DFT results

DFT-HSE06 gives interstitial H near the interface of amorphous Al2O3 on bixbyite In2O3(001) (0.6 Å into the amorphous Al2O3 from interface 2, bonded to 1 O at charge +1, bonded to 2 Al at charge -1) (remark: one site in one model; one charge is only metastable; its depth differs with its charge; this method missed its lab check) a thermodynamic charge transition level ε(+1/-1) above the valence-band maximum of bixbyite In2O3 of 4.04 eV, a transition level below conduction band of bixbyite In2O3 (+1/-1) of -1.44 eV, a thermodynamic transition level ε(+1/-1) relative to the valence band maximum of amorphous Al2O3 of 3.60 eV and an E_CBM(a-Al2O3) − ε(+1/-1) of 1.84 eV.